Simulation summary

Crystal, Symmetry, Case, Theory, Result
YSi2TaS8, I-4m2, -, MACE-MPA-0 (machine-learned potential), shear modulus (Hill average) 28.27 GPa; Young's modulus (Hill average) 74.90 GPa; elastic constant C11 101.7 GPa; elastic constant C12 31.68 GPa; elastic constant C13 59.23 GPa; elastic constant C33 183.1 GPa
SrCuYS3, Cmcm, -, MACE-MPA-0 (machine-learned potential), shear modulus (Hill average) 25.37 GPa; Young's modulus (Hill average) 65.88 GPa; Poisson's ratio (Hill average) 0.298; longitudinal speed of sound in a polycrystal 4.558 km/s; transverse speed of sound in a polycrystal 2.444 km/s; elastic Debye temperature 290.4 K
In5Ga2P3As4, R3m, -, PET-OMAD-S (machine-learned potential), shear modulus (Hill average) 28.78 GPa; Young's modulus (Hill average) 74.53 GPa; elastic constant C11 103.6 GPa; elastic constant C12 40.41 GPa; elastic constant C13 35.23 GPa; elastic constant C33 116.2 GPa
PbZnTe2, P3m1, -, LDA, shear modulus (Hill average) 12.51 GPa; Young's modulus (Hill average) 32.54 GPa; elastic constant C11 65.19 GPa; elastic constant C12 27.63 GPa; elastic constant C13 14.05 GPa; elastic constant C33 29.22 GPa
CsMg4P3, P4/mmm, -, PET-OMat-S (machine-learned potential), shear modulus (Hill average) 18.58 GPa; Young's modulus (Hill average) 46.15 GPa; elastic constant C11 86.14 GPa; elastic constant C12 16.00 GPa; elastic constant C13 10.35 GPa; elastic constant C33 41.02 GPa
Ti6CSb2, P-62m, -, SevenNet-l3i5 (machine-learned potential), shear modulus (Hill average) 51.88 GPa; Young's modulus (Hill average) 138.6 GPa; elastic constant C11 206.3 GPa; elastic constant C12 132.5 GPa; elastic constant C13 108.8 GPa; elastic constant C33 166.9 GPa
selenium dioxide (SeO2), P2_12_12_1, -, r²SCAN, shear modulus (Hill average) 17.91 GPa; Young's modulus (Hill average) 41.35 GPa; Poisson's ratio (Hill average) 0.154; longitudinal speed of sound in a polycrystal 3.265 km/s; transverse speed of sound in a polycrystal 2.087 km/s; elastic Debye temperature 277.2 K
Rb2HCl, P4/mmm, -, r²SCAN, shear modulus (Hill average) 8.35 GPa; Young's modulus (Hill average) 21.11 GPa; highest zone-centre vibration of the computed cell 432.3 cm⁻¹; energy of mixing from RbCl and RbH in the Fm-3m structure 26.82 meV/atom; Poisson's ratio (Hill average) 0.264; longitudinal speed of sound in a polycrystal 3.177 km/s
Mg2HgGe, Fm-3m, -, vdW-DF2, shear modulus (Hill average) 14.18 GPa; Young's modulus (Hill average) 38.14 GPa; elastic constant C11 83.44 GPa; elastic constant C12 19.77 GPa; elastic constant C44 7.67 GPa; Poisson's ratio (Hill average) 0.345
Rb2Pt, Fm-3m, -, PBEsol, shear modulus (Hill average) 6.91 GPa; Young's modulus (Hill average) 18.06 GPa; elastic constant C11 28.25 GPa; elastic constant C12 9.28 GPa; elastic constant C44 5.58 GPa
RhIn2, I4/mcm, -, MACE-MPA-0 (machine-learned potential), shear modulus (Hill average) 40.29 GPa; Young's modulus (Hill average) 101.9 GPa; elastic constant C11 117.3 GPa; elastic constant C12 69.68 GPa; elastic constant C13 35.18 GPa; elastic constant C33 134.3 GPa
Cu2HgGeS2Te2, C2, -, r²SCAN, shear modulus (Hill average) 25.21 GPa; Young's modulus (Hill average) 66.51 GPa; Poisson's ratio (Hill average) 0.319; longitudinal speed of sound in a polycrystal 3.905 km/s; transverse speed of sound in a polycrystal 2.012 km/s; elastic Debye temperature 232.6 K
Na2AgAsS4, I-4, -, MACE-MPA-0 (machine-learned potential), shear modulus (Hill average) 9.58 GPa; Young's modulus (Hill average) 25.65 GPa; elastic constant C11 47.28 GPa; elastic constant C12 21.10 GPa; elastic constant C13 18.71 GPa; elastic constant C33 31.92 GPa
Cs2Mg2CuAgSe4, C2/m, -, PET-OMat-S (machine-learned potential), shear modulus (Hill average) 8.09 GPa; Young's modulus (Hill average) 20.99 GPa; highest zone-centre vibration of the computed cell 320.6 cm⁻¹; Poisson's ratio (Hill average) 0.298; longitudinal speed of sound in a polycrystal 2.541 km/s; transverse speed of sound in a polycrystal 1.363 km/s
Na2HgSiSeTe3, Cm, -, PBEsol, shear modulus (Hill average) 7.85 GPa; Young's modulus (Hill average) 21.13 GPa; highest zone-centre vibration of the computed cell 407.5 cm⁻¹; Poisson's ratio (Hill average) 0.345; longitudinal speed of sound in a polycrystal 2.551 km/s; transverse speed of sound in a polycrystal 1.240 km/s
Mg5Sc3, I4/mmm, -, PET-OMAD-S (machine-learned potential), shear modulus (Hill average) 17.40 GPa; Young's modulus (Hill average) 46.09 GPa; elastic constant C11 89.37 GPa; elastic constant C12 0.13 GPa; elastic constant C13 42.70 GPa; elastic constant C33 44.50 GPa
LaAu2ZnGe, I-4m2, -, PET-OMat-S (machine-learned potential), shear modulus (Hill average) 14.21 GPa; Young's modulus (Hill average) 40.44 GPa; elastic constant C11 114.9 GPa; elastic constant C12 63.75 GPa; elastic constant C13 84.71 GPa; elastic constant C33 93.08 GPa
Zr2VGaN, Cmc2_1, -, PET-OMat-S (machine-learned potential), shear modulus (Hill average) 83.02 GPa; Young's modulus (Hill average) 208.8 GPa; highest zone-centre vibration of the computed cell 547.6 cm⁻¹; energy of mixing from Zr3GaN and V3GaN in the Cmcm structure 70.99 meV/atom; Poisson's ratio (Hill average) 0.257; longitudinal speed of sound in a polycrystal 6.104 km/s
MgHg4Se2Te3, I-4m2, -, SevenNet-0 (machine-learned potential), shear modulus (Hill average) 9.54 GPa; Young's modulus (Hill average) 26.30 GPa; elastic constant C11 48.43 GPa; elastic constant C12 24.95 GPa; elastic constant C13 33.35 GPa; elastic constant C33 45.61 GPa
NiAuCd2, R3m, -, PET-OMat-S (machine-learned potential), shear modulus (Hill average) 18.47 GPa; Young's modulus (Hill average) 51.59 GPa; elastic constant C11 97.36 GPa; elastic constant C12 67.98 GPa; elastic constant C13 69.01 GPa; elastic constant C33 158.6 GPa
MoW3O8, Pm-3m, -, PBEsol, shear modulus (Hill average) 171.5 GPa; Young's modulus (Hill average) 433.8 GPa; highest zone-centre vibration of the computed cell 667.5 cm⁻¹; largest spin moment on one atom 1.470 μB; Poisson's ratio (Hill average) 0.264; longitudinal speed of sound in a polycrystal 7.019 km/s
CdSbP, C2, -, PBEsol, shear modulus (Hill average) 20.19 GPa; Young's modulus (Hill average) 51.78 GPa; Poisson's ratio (Hill average) 0.283; longitudinal speed of sound in a polycrystal 3.417 km/s; transverse speed of sound in a polycrystal 1.881 km/s; elastic Debye temperature 211.4 K
magnesium tin nitride (MgSnN2), I-42d, -, PET-OMAD-S (machine-learned potential), shear modulus (Hill average) 58.79 GPa; Young's modulus (Hill average) 152.6 GPa; elastic constant C11 168.1 GPa; elastic constant C12 99.36 GPa; elastic constant C13 105.8 GPa; elastic constant C33 173.9 GPa
cristobalite-type BPO4, I-4, at 12 GPa, r²SCAN, shear modulus (Hill average) 78.57 GPa; Young's modulus (Hill average) 190.7 GPa; elastic constant C11 202.3 GPa; elastic constant C12 -1.83 GPa; elastic constant C13 111.7 GPa
Ba2Au2SnSbGe4, Amm2, -, PET-OMat-S (machine-learned potential), shear modulus (Hill average) 21.34 GPa; Young's modulus (Hill average) 56.66 GPa; Poisson's ratio (Hill average) 0.328; longitudinal speed of sound in a polycrystal 3.278 km/s; transverse speed of sound in a polycrystal 1.659 km/s; elastic Debye temperature 187.6 K
defect chalcopyrite magnesium gallium selenide, -, -, PBEsol, shear modulus (Hill average) 19.11 GPa; Young's modulus (Hill average) 48.63 GPa; elastic constant C11 50.96 GPa; elastic constant C12 22.06 GPa; elastic constant C13 31.03 GPa; elastic constant C33 52.13 GPa
HfZrTa2Si2, Cm, -, PET-MAD-S 1.6 (machine-learned potential), shear modulus (Hill average) 98.65 GPa; Young's modulus (Hill average) 243.2 GPa; Poisson's ratio (Hill average) 0.233; longitudinal speed of sound in a polycrystal 5.075 km/s; transverse speed of sound in a polycrystal 2.995 km/s; elastic Debye temperature 381.9 K
Zr6PdSi2, P-62m, -, PET-MAD-S 1.6 (machine-learned potential), shear modulus (Hill average) 50.39 GPa; Young's modulus (Hill average) 131.2 GPa; elastic constant C11 181.2 GPa; elastic constant C12 59.21 GPa; elastic constant C13 93.98 GPa; elastic constant C33 135.8 GPa
AgMnCdAlO4, I-4, -, PET-OMat-S (machine-learned potential), shear modulus (Hill average) 25.29 GPa; Young's modulus (Hill average) 70.17 GPa; highest zone-centre vibration of the computed cell 677.5 cm⁻¹; energy of mixing from AgCd2AlO4 and AgMn2AlO4 in the I-42m structure -6.601 meV/atom; Poisson's ratio (Hill average) 0.387
YZrPd2, Amm2, -, PET-MAD-S 1.6 (machine-learned potential), shear modulus (Hill average) 28.32 GPa; Young's modulus (Hill average) 77.76 GPa; Poisson's ratio (Hill average) 0.373; longitudinal speed of sound in a polycrystal 4.195 km/s; transverse speed of sound in a polycrystal 1.890 km/s; elastic Debye temperature 231.6 K
YScO2H2, P-4m2, -, MACE-MPA-0 (machine-learned potential), shear modulus (Hill average) 78.97 GPa; Young's modulus (Hill average) 202.2 GPa; elastic constant C11 259.6 GPa; elastic constant C12 114.6 GPa; elastic constant C13 88.82 GPa; elastic constant C33 276.3 GPa
MgBeZn4S6, P3m1, -, PET-OMat-S (machine-learned potential), shear modulus (Hill average) 32.00 GPa; Young's modulus (Hill average) 82.98 GPa; elastic constant C11 114.6 GPa; elastic constant C12 46.23 GPa; elastic constant C13 38.43 GPa; elastic constant C33 137.6 GPa